DFT results

We ran HSE06 on AgCO2 in P21/c and found that its calculated band gap is 3.99 eV.

When YbGa3 in P63/mmc is calculated with r2SCAN, the calculated band gap is 0.00 eV.